Compound; Case; Theory; Remark; N 1s BE (vs. E_vac of the adsorbate-free surface, one-point calibration to experiment) [eV]; XPS chemical shift of N 1s from the substrate component [eV]; Final-state component of the N 1s CLS (referenced to the substrate line) [eV]
a-Si₂N₂O with 1.7 NH₂/nm², 3.4 OH/nm² and 3.4 NH/nm²; "surface N atom (bonded to 2 H, and to O of the adsorbate; donating an H bond to O; 0.7 Å above the adsorbate-free surface's top heavy atom) beside reacted O3 (split into O2 (on Si) and H2NO (with NH2 from the slab, with no bond to the surface)), θ = 0.85 nm⁻²"; r²SCAN ΔSCF on r²SCAN+rVV10 geometries; "its lab check passed, but had no case like this; one small patch, and a learned potential made the glass; the surface is metastable, as it has a lower form; other products may be lower; less sure, as electrons probably drifted into a level that the hole pulls down"; 406.51; 4.32; 0.46